formula, symmetry, theory, remark, result
Y2Mg3Pd4, P-3m1, DFT (r2SCAN), elastically unstable, density 6.48 g/cm³
intermetallic ZrMn, "Fd3̄m, #227", DFT (r2SCAN), -, nearest neighbours (Mn–Mn) 2.61 Å; nearest neighbours (Zr–Mn) 2.92 Å
C₁₅H₁₂N₄O₂, "P1̄, #2", r2SCAN+rVV10, -, volume 9.1 Å³/atom
strontium iron germanide SrFeGe₂, "P2₁/m, #11", DFT (r2SCAN), -, log moment slope with log volume 0.89; hydrostatic bulk modulus 61.3 GPa
Al₃PuB₄O₁₂, "C2, #5", DFT (r2SCAN), -, energy above hull 0.0 meV/atom; cohesive energy 6.66 eV/atom; density 5.05 g/cm³; formation energy with spin-orbit coupling -3.010 eV/atom
Ba7Cu3, P63mc, DFT (r2SCAN), -, net magnetic moment 0.03 μB/atom
YTa2Ru2, I4/mmm, DFT (r2SCAN), -, absorption of a small sphere in water (400 to 700 nm) 12 μm²/μm³; absorption of a small sphere in water (700 to 1350 nm) 6.3 μm²/μm³
MgVP4O12, C2/c, r2SCAN+U, -, field gradient Vzz (Mg) 0.58 ×10²¹ V/m²; field gradient's asymmetry (Mg) 0.05; quadrupole coupling size (Mg) 2.77 MHz; highest NQR line (Mg) 0.831 MHz; field gradient Vzz (V) -2.28 ×10²¹ V/m²; field gradient's asymmetry (V) 0.68
intermetallic RuRh₆Pt₅, "Immm, #71", DFT (r2SCAN), -, colour CIELAB (L*) 91; colour CIELAB (a*) 0.00; colour CIELAB (b*) 2; colour CIELAB (C*) 2
niobium tungsten sulfide Nb₃WS₆, "P6₃22, #182", DFT (r2SCAN), -, nearest neighbours (W–S) 2.42 Å; nearest neighbours (Nb–S) 2.48 Å
C7H8O3, P21/c, r2SCAN+rVV10, -, formation energy -0.32 eV/atom
rubidium calcium niobium sulfide RbCaNbS₄, "P2₁/m, #11", r2SCAN+rVV10, -, mean electron effective mass 1.40 m_e
molybdenum silicide MoSi, "P2₁3, #198", DFT (r2SCAN), -, wavelength (dip in reflectance) 620 nm; reflectance (dip in reflectance) 38 %
K2MgSnCl6, P21/c, r2SCAN+rVV10, -, "electrons per atom (filled shells, K 3p) 6.0; band centre from the valence band top (filled shells, K 3p) -12.26 eV; electrons per atom (filled shells, Sn 5s) 1.9; band centre from the valence band top (filled shells, Sn 5s) -4.29 eV; electrons per atom (filled shells, Sn 5p) 1.3; electrons per atom (filled shells, Cl 3p) 5.7"
TiFe2Ni, P4/mmm, DFT (r2SCAN), -, nearest neighbours (Fe–Fe) 2.53 Å; nearest neighbours (Ti–Ni) 2.53 Å
ordered TiTe₀.₅Se₁.₅, "C2/m, #12", r2SCAN+rVV10, -, shear modulus 22.0 GPa; Young's modulus 54.0 GPa; Poisson ratio 0.22; density 5.40 g/cm³; hydrostatic bulk modulus 27.6 GPa; universal anisotropy index 2.4